Relaxed structures from a DFT study of F on N's site next to Mn on Ga's site in GaN (P63mc)

They can include metastable forms, forms that only their symmetry keeps from distorting, and reference structures, such as a clean host or a free molecule. Many lattices were held, and may come from another functional. Learned potentials proposed many of the starting structures, and made any amorphous part.

A supercell with the defect (1 F, 35 Ga, 1 Mn and 35 N atoms, charge +1, net moment 5 μB), relaxed in r2SCAN:
72
Lattice="-7.9599 2.7574 5.1846 7.9599 -2.7574 5.1846 4.7759 8.2721 5.1846" pbc="T T T"
N 0 1.833 1.953
Ga -1.59 0.934 2.587
Ga 1.595 0.934 2.583
N 6.371 -1.834 4.546
N -1.594 0.935 4.543
N 1.588 0.923 4.539
N 4.764 0.916 4.538
N -3.187 3.689 4.541
N 0.007 3.656 4.542
N 3.17 3.675 4.554
Ga 4.773 4.571 5.15
Ga 4.799 -0.911 5.186
Ga 0.004 1.845 5.199
Ga 6.359 1.825 5.186
Ga -3.197 1.876 5.187
Ga 3.196 1.857 5.184
Ga -1.577 4.593 5.177
Ga 1.582 4.594 5.182
Ga 3.174 7.365 5.164
N 4.774 -0.921 7.136
N -3.182 1.841 7.137
N 0.003 1.839 7.142
N 3.181 1.828 7.126
N 6.363 1.826 7.129
N -4.78 4.598 7.135
N -1.594 4.597 7.132
N 1.582 4.599 7.127
N 4.777 4.576 7.143
N 7.973 4.599 7.127
N 0.004 7.35 7.143
N 3.174 7.361 7.144
N 6.387 7.358 7.143
Ga 4.78 6.43 7.49
Ga -1.586 0.943 7.788
Ga 1.592 0.94 7.794
Ga 4.774 0.925 7.777
Ga 7.954 0.918 7.778
Ga -3.185 3.688 7.77
Ga -0.006 3.685 7.779
Ga 3.157 3.665 7.776
Ga 6.393 3.657 7.777
Ga 9.543 3.66 7.789
Ga -4.781 6.439 7.782
Ga -1.594 6.432 7.782
Ga 1.584 6.421 7.768
Ga 7.977 6.424 7.77
Ga 0.016 9.176 7.786
N 1.587 0.911 9.733
N 3.093 3.643 9.688
N 6.462 3.635 9.688
N -0.022 3.674 9.727
N 9.572 3.678 9.73
N -1.586 6.419 9.739
N 1.593 6.423 9.723
N 7.965 6.421 9.726
F 4.774 6.622 9.671
N 0.012 9.187 9.731
N -3.176 9.2 9.766
Ga -1.568 10.119 10.348
Ga 0.005 1.844 10.369
Ga 3.174 1.848 10.364
Mn 4.778 4.473 10.406
Ga 1.576 4.572 10.374
Ga 7.968 4.571 10.376
Ga -0.024 7.347 10.37
Ga 2.983 7.472 10.449
Ga 6.568 7.467 10.449
N 1.584 4.593 12.324
N 3.191 7.357 12.331
N 6.367 7.352 12.332
N 4.774 4.607 12.421
Ga 4.778 6.423 12.985

A supercell with the defect (1 F, 35 Ga, 1 Mn and 35 N atoms, charge +1, net moment 5 μB), relaxed in HSE06:
72
Lattice="-7.9599 2.7574 5.1846 7.9599 -2.7574 5.1846 4.7759 8.2721 5.1846" pbc="T T T"
N 0 1.831 1.954
Ga -1.59 0.933 2.586
Ga 1.597 0.934 2.582
N 6.37 -1.834 4.545
N -1.595 0.934 4.545
N 1.591 0.924 4.54
N 4.764 0.917 4.539
N -3.188 3.691 4.542
N 0.008 3.652 4.542
N 3.17 3.676 4.556
Ga 4.772 4.571 5.147
Ga 4.801 -0.911 5.186
Ga 0.004 1.844 5.198
Ga 6.359 1.825 5.186
Ga -3.198 1.879 5.186
Ga 3.197 1.86 5.184
Ga -1.574 4.591 5.176
Ga 1.582 4.593 5.182
Ga 3.171 7.365 5.161
N 4.775 -0.921 7.136
N -3.182 1.841 7.137
N 0.003 1.838 7.142
N 3.182 1.828 7.126
N 6.364 1.825 7.129
N -4.779 4.599 7.136
N -1.594 4.597 7.133
N 1.581 4.599 7.127
N 4.777 4.579 7.145
N 7.973 4.6 7.127
N 0.005 7.351 7.143
N 3.174 7.361 7.142
N 6.386 7.358 7.141
Ga 4.78 6.433 7.475
Ga -1.586 0.943 7.787
Ga 1.593 0.941 7.794
Ga 4.775 0.925 7.776
Ga 7.955 0.916 7.777
Ga -3.184 3.689 7.77
Ga -0.007 3.684 7.779
Ga 3.155 3.664 7.776
Ga 6.395 3.657 7.775
Ga 9.541 3.658 7.789
Ga -4.78 6.44 7.784
Ga -1.593 6.432 7.784
Ga 1.584 6.42 7.767
Ga 7.976 6.425 7.769
Ga 0.017 9.175 7.786
N 1.585 0.91 9.733
N 3.082 3.637 9.686
N 6.472 3.628 9.684
N -0.025 3.672 9.728
N 9.572 3.676 9.729
N -1.586 6.42 9.742
N 1.592 6.425 9.725
N 7.964 6.423 9.728
F 4.774 6.622 9.674
N 0.011 9.188 9.731
N -3.177 9.202 9.77
Ga -1.568 10.121 10.345
Ga 0.004 1.843 10.369
Ga 3.171 1.848 10.363
Mn 4.779 4.47 10.405
Ga 1.573 4.57 10.373
Ga 7.97 4.57 10.374
Ga -0.025 7.348 10.369
Ga 2.975 7.477 10.452
Ga 6.577 7.474 10.453
N 1.584 4.593 12.325
N 3.189 7.357 12.331
N 6.368 7.353 12.332
N 4.775 4.608 12.435
Ga 4.778 6.424 12.986

A supercell with the defect (1 F, 35 Ga, 1 Mn and 35 N atoms, charge +1, net moment 5 μB), relaxed in PBEsol:
72
Lattice="-7.9599 2.7574 5.1846 7.9599 -2.7574 5.1846 4.7759 8.2721 5.1846" pbc="T T T"
N 0 1.834 1.954
Ga -1.59 0.934 2.587
Ga 1.595 0.934 2.583
N 6.372 -1.833 4.545
N -1.594 0.935 4.543
N 1.589 0.924 4.539
N 4.766 0.917 4.539
N -3.187 3.687 4.541
N 0.006 3.658 4.542
N 3.169 3.675 4.552
Ga 4.773 4.572 5.147
Ga 4.8 -0.911 5.186
Ga 0.004 1.845 5.199
Ga 6.361 1.826 5.186
Ga -3.198 1.874 5.187
Ga 3.197 1.858 5.185
Ga -1.58 4.592 5.179
Ga 1.582 4.594 5.184
Ga 3.172 7.364 5.161
N 4.774 -0.921 7.136
N -3.182 1.841 7.137
N 0.003 1.84 7.142
N 3.182 1.83 7.127
N 6.363 1.827 7.13
N -4.779 4.598 7.136
N -1.593 4.596 7.133
N 1.584 4.599 7.129
N 4.777 4.577 7.138
N 7.97 4.598 7.129
N 0.004 7.35 7.142
N 3.173 7.362 7.141
N 6.386 7.358 7.14
Ga 4.78 6.43 7.488
Ga -1.586 0.944 7.788
Ga 1.593 0.941 7.794
Ga 4.775 0.924 7.776
Ga 7.954 0.919 7.779
Ga -3.184 3.688 7.772
Ga -0.005 3.685 7.78
Ga 3.161 3.667 7.779
Ga 6.389 3.659 7.778
Ga 9.541 3.659 7.79
Ga -4.782 6.439 7.781
Ga -1.592 6.431 7.781
Ga 1.584 6.422 7.767
Ga 7.976 6.425 7.769
Ga 0.016 9.175 7.787
N 1.589 0.914 9.733
N 3.107 3.649 9.694
N 6.448 3.639 9.693
N -0.018 3.674 9.728
N 9.567 3.677 9.73
N -1.586 6.419 9.737
N 1.59 6.423 9.722
N 7.967 6.422 9.724
F 4.774 6.618 9.668
N 0.011 9.187 9.731
N -3.177 9.201 9.76
Ga -1.57 10.12 10.345
Ga 0.006 1.844 10.37
Ga 3.177 1.848 10.366
Mn 4.78 4.45 10.422
Ga 1.581 4.573 10.375
Ga 7.962 4.573 10.376
Ga -0.025 7.347 10.371
Ga 2.981 7.47 10.45
Ga 6.57 7.466 10.45
N 1.584 4.593 12.324
N 3.188 7.357 12.332
N 6.368 7.354 12.333
N 4.774 4.605 12.411
Ga 4.778 6.423 12.978

A supercell with the defect (1 F, 35 Ga, 1 Mn and 35 N atoms, charge +1, net moment 5 μB), relaxed in RPBE:
72
Lattice="-7.9599 2.7574 5.1846 7.9599 -2.7574 5.1846 4.7759 8.2721 5.1846" pbc="T T T"
N 0 1.833 1.954
Ga -1.59 0.934 2.587
Ga 1.595 0.934 2.583
N 6.372 -1.834 4.546
N -1.592 0.934 4.543
N 1.587 0.923 4.538
N 4.764 0.916 4.538
N -3.187 3.689 4.54
N 0.005 3.657 4.542
N 3.168 3.676 4.551
Ga 4.772 4.57 5.148
Ga 4.8 -0.912 5.186
Ga 0.003 1.845 5.2
Ga 6.36 1.824 5.185
Ga -3.196 1.875 5.187
Ga 3.195 1.858 5.183
Ga -1.581 4.595 5.178
Ga 1.581 4.594 5.182
Ga 3.172 7.365 5.164
N 4.773 -0.921 7.136
N -3.181 1.841 7.137
N 0.003 1.839 7.142
N 3.181 1.829 7.126
N 6.363 1.827 7.129
N -4.779 4.598 7.135
N -1.594 4.596 7.132
N 1.583 4.598 7.127
N 4.777 4.574 7.14
N 7.972 4.598 7.127
N 0.003 7.35 7.143
N 3.172 7.362 7.145
N 6.388 7.358 7.144
Ga 4.78 6.429 7.487
Ga -1.585 0.943 7.788
Ga 1.593 0.941 7.795
Ga 4.774 0.924 7.775
Ga 7.954 0.918 7.778
Ga -3.184 3.688 7.77
Ga -0.005 3.685 7.779
Ga 3.16 3.666 7.778
Ga 6.391 3.658 7.777
Ga 9.542 3.659 7.791
Ga -4.781 6.439 7.78
Ga -1.593 6.431 7.779
Ga 1.584 6.42 7.767
Ga 7.977 6.424 7.769
Ga 0.016 9.175 7.787
N 1.59 0.914 9.735
N 6.449 3.642 9.691
N -0.019 3.674 9.727
N 3.106 3.651 9.692
N 9.568 3.678 9.731
N -1.587 6.418 9.736
N 1.591 6.421 9.722
N 7.966 6.419 9.724
F 4.774 6.616 9.664
N 0.013 9.186 9.732
N -3.176 9.201 9.766
Ga -1.567 10.12 10.348
Ga 0.006 1.844 10.37
Ga 3.178 1.851 10.365
Mn 4.78 4.469 10.416
Ga 1.58 4.572 10.376
Ga 7.963 4.572 10.378
Ga -0.025 7.345 10.369
Ga 2.98 7.469 10.451
Ga 6.572 7.466 10.451
N 1.583 4.593 12.324
N 3.191 7.355 12.334
N 6.366 7.353 12.335
N 4.774 4.607 12.413
Ga 4.778 6.423 12.983
